SrLaAsSe (R3m, #160), substitutional P on the Se site (PSe), sublattice concentration 1/7 by HSE06 -> calculated widest gap near the Fermi level 1.202 eV, calculated gap between filled and empty levels 0.000 eV
K2LiCrF6 (Fm-3m), Zn substituting for Cr, 1 in 4 by PBEsol -> calculated widest gap near the Fermi level 2.262 eV, calculated gap between filled and empty levels 0.000 eV
K2AgSb (Cmcm, #63) by HSE06 -> calculated widest gap near the Fermi level 1.682 eV, calculated gap between filled and empty levels 1.682 eV
TaPt2 (I4/mmm, #139), (001)-oriented surface, 12.6 Å thick film by r2SCAN+SOC -> density of states within about 0.2 eV of the Fermi level 0.501 states/eV per atom
LaZr2Ir2 (I4/mmm, #139), (100)-oriented surface, 4.5 Å thick film by PBEsol -> density of states within about 0.2 eV of the Fermi level 1.068 states/eV per atom
Ba3Au3Ag2 (Cmcm, #63), (010)-oriented surface, 11.6 Å thick film by HSE03 (remark: doubtful: it includes the strain energy of another functional's geometry) -> surface energy 0.40 J/m²
Cd2AlBiO6 (R3, #146), substitutional In on the Cd site (InCd) (site 2 of 2), sublattice concentration 1/8 by r2SCAN -> substitution energy -1.02 eV
Ca2Ru2O7 (Fd-3m, #227), substitutional Li on the Ca site (LiCa), sublattice concentration 1/8 by HSE06 (remark: doubtful: the cell isn't fully relaxed) -> density of states within about 0.4 eV of the Fermi level 0.360 states/eV per atom
TaWS2Se2 (Cm, #8), freestanding sheet, 1 monolayer by LDA -> density of states within about 0.2 eV of the Fermi level 0.513 states/eV per atom
CaHg2 (P6/mmm, #191) by r2SCAN+D3(BJ)-ATM+SOC -> calculated band gap 0.00 eV
InGaSeS (Ima2) by SCAN (remark: doubtful: it includes the strain energy of another functional's geometry) -> energy of mixing from InGaSe2 and InGaS2 in the I4/mcm structure 3.743 meV/atom
Nb2MoSiGe (Pmc21, #26) by PET-OMat-S (machine-learned potential) -> volume 16.0 Å³ per atom
Pd2Au4In3, film, in (001) orientation,, ≈8-Å-thick layer with the outermost In substituted by Sn, indices in the ordered crystal's lattice basis by sX-LDA -> density of states within about 0.2 eV of the Fermi level 0.298 states/eV per atom
TiWCoRu5Al4 (Pmm2, #25) by PET-OMat-S (machine-learned potential) -> transverse speed of sound in a polycrystal 3.404 km/s, elastic Debye temperature 471.1 K
HfNi2Cu (I4/mmm), (100) surface, 5.6 Å film by PBEsol -> density of states within about 0.2 eV of the Fermi level 0.915 states/eV per atom
AuGaS2 (R-3m, #166) by r2SCAN -> calculated smallest direct gap 1.792 eV
Al2B2P3Sb (R3m, #160) by PBEsol -> transverse speed of sound in a polycrystal 4.188 km/s, elastic Debye temperature 532.0 K
K2SnBr4 (C2/m, #12), (110)-oriented surface, 8.1 Å thick film by mBEEF -> ionization potential 6.29 eV
BaYAgSSe2 (Cmcm, #63), substitutional Bi on the Se site (BiSe), sublattice concentration 1/12 by DD-r2SCANH -> net spin moment of the cell 1 μB, largest spin moment on one atom 0.299 μB
Y2Pt2In3 (C2/m), (110) surface, 11.9 Å film by HISS+SOC (remark: doubtful: it includes the strain energy of another functional's geometry) -> surface energy 1.34 J/m²
MgCd2Te3 (Cc), (010) surface, 20.6 Å film by r2SCAN+SOC (remark: doubtful: it includes the strain energy of another functional's geometry) -> surface energy 0.32 J/m²
Ti3MoN2 (C2/m, #12), (100)-oriented surface, 4.2 Å thick film by r2SCAN -> mean distance to the nearest neighbour 2.085 Å, distance between the film's outermost nuclei 2.485 Å, shortest distance between two atoms 2.032 Å
K4CdCl6 (R-3c, #167), neutral vacancy on the K sublattice (VK) (6-fold site), 44-site supercell by PBEsol (remark: doubtful) -> net spin moment of the cell 0.302 μB, largest spin moment on one atom 0.017 μB
RuI3 (P-31m, #162) by rVV10 -> density of states within about 0.2 eV of the Fermi level 1.108 states/eV per atom, spin polarisation near the Fermi level -26.90 %, largest spin moment on one atom 0.512 μB
Rh8Ni (I4/mmm, #139), (110)-oriented surface, 11.3 Å thick film by r2SCAN+rVV10 -> density of states within about 0.2 eV of the Fermi level 1.554 states/eV per atom
Ag4Al7 (C2/m, #12) by SevenNet-l3i5 (machine-learned potential) -> volume 16.9 Å³ per atom
NiC2N2S2 (C2/m), neutral C interstitial, 42-atom cell, from the pure elements by r2SCAN (remark: doubtful: it includes the strain energy of another functional's geometry) -> defect formation energy 2.70 eV
Ga3N2P (Imm2), (100) surface, 10.2 Å film by PBEsol -> surface energy 1.02 J/m²
TaCrGa (C2/m, #12), substitutional Fe on the Cr site (FeCr), sublattice concentration 1/12 by MS-PBEl (remark: doubtful: it includes the strain energy of another functional's geometry) -> substitution energy -0.08 eV
WPt2 (Immm, #71), (010)-oriented surface, 9.9 Å thick film by EAM (force field) -> surface energy 2.16 J/m²
Nb2Se3Te (P-6m2, #187), neutral Te on the Se site (TeSe) (site 1 of 3), 36-site supercell by r2SCAN+D3(BJ) -> density of states within about 0.4 eV of the Fermi level 0.771 states/eV per atom
Ga2Ge2O7 (C2/m, #12) by SevenNet-0 (machine-learned potential) (remark: without LO-TO splitting) -> top optical phonon 1006 cm⁻¹